[transition-state theory on r2SCAN+rVV10] lone Ir adatom on 3% biaxially compressed Cu(100) (remark: not checked against measurements): hopping rate per path in the easiest direction at 25 °C = 2.7e-05 s⁻¹, hopping rate per path in the easiest direction at 100 °C = 0.071 s⁻¹, hopping rate per path in the easiest direction at 250 °C = 570 s⁻¹, hopping rate per path in the easiest direction at 400 °C = 83000 s⁻¹
[transition-state theory on r2SCAN+rVV10 with PBEsol's prefactor] a single Cu adatom on Ru(0001) with Sb in a quarter of its top layer (remark: not checked against measurements; the slab's magnetism may be an artefact; the added element's arrangement is assumed): hopping rate per path in the easiest direction at 25 °C = 560 s⁻¹, hopping rate per path in the easiest direction at 100 °C = 49000 s⁻¹, hopping rate per path in the easiest direction at 250 °C = 7.9e+06 s⁻¹, hopping rate per path in the easiest direction at 400 °C = 1.3e+08 s⁻¹
[transition-state theory on r2SCAN+rVV10] single tungsten adatom on a pseudomorphic platinum monolayer on tungsten (110) (remark: not checked against measurements; the added element's arrangement is assumed): hopping rate per path in the easiest direction at 25 °C = 4.9e-12 s⁻¹, hopping rate per path in the easiest direction at 100 °C = 3e-07 s⁻¹, hopping rate per path in the easiest direction at 250 °C = 0.085 s⁻¹, hopping rate per path in the easiest direction at 400 °C = 90 s⁻¹
[transition-state theory on RPBE with PBEsol's prefactor] a single Ir adatom on Ir(111) with Ni in a quarter of its top layer (remark: not checked against measurements; the added element's arrangement is assumed): hopping rate per path in the easiest direction at 25 °C = 2.6 s⁻¹, hopping rate per path in the easiest direction at 100 °C = 690 s⁻¹, hopping rate per path in the easiest direction at 250 °C = 390000 s⁻¹, hopping rate per path in the easiest direction at 400 °C = 1.3e+07 s⁻¹
[transition-state theory on r2SCAN+rVV10 with PBEsol's prefactor] a single Mo adatom on Rh(111) under 1.5% of biaxial tension (remark: not checked against measurements; the slab's magnetism may be an artefact): hopping rate per path in the easiest direction at 25 °C = 75000 s⁻¹, hopping rate per path in the easiest direction at 100 °C = 2.6e+06 s⁻¹, hopping rate per path in the easiest direction at 250 °C = 1.5e+08 s⁻¹, hopping rate per path in the easiest direction at 400 °C = 1.4e+09 s⁻¹
[transition-state theory on RPBE with r2SCAN+rVV10's prefactor] lone Ru adatom on the Au-alloyed Ta(110) surface, with Au in 25% of top-layer sites (remark: not checked against measurements; the added element's arrangement is assumed): hopping rate per path in the easiest direction at 25 °C = 5.7e-09 s⁻¹, hopping rate per path in the easiest direction at 100 °C = 8e-05 s⁻¹, hopping rate per path in the easiest direction at 250 °C = 4.3 s⁻¹, hopping rate per path in the easiest direction at 400 °C = 1800 s⁻¹